Calculations on the reaction Mo(C6H6)(C6H6·H)* + H2 → Mo(C6H6·H)(H2)* + C6H6 (with the co-reactant's H-H bond parted) on β-Si3N4(0001) with 6.0 OH and 6.0 NH per nm², carrying the product of O-H* + Mo(C6H6)2 → O-Mo(C6H6)(C6H6·H)* (1.50 nm² cell, gas at 10 Pa) with transition-state theory on HSE06-D3(BJ)//r2SCAN+rVV10 (remark: not checked against measurements; the slab has a lower form) yield a Arrhenius activation energy of desorption of the gaseous product (250 °C) of 0.31 eV and a log10 of the rate constant of desorption of the gaseous product in s⁻¹ (250 °C) of 11.8.